First-principles data

[DFT-PBE] Ru2PSb [Pmn21], (010) surface, 12.9 Å film: surface energy = 1.34 J/m2
[SevenNet-0 (machine-learned potential)] B2 NiMn, (110) facet, d_slab = 8.1 Å: surface energy = 1.48 J/m2
[RPBE] PbAs2O6 [P-31m], (11-20) facet, d_slab = 10.0 Å (remark: doubtful: it includes the strain energy of another functional's geometry): surface energy = 0.35 J/m2
[vdW-DF-C09] TiGeSi [Imm2], (010) facet, d_slab = 3.5 Å (remark: doubtful: it includes the strain energy of another functional's geometry): surface energy = 1.63 J/m2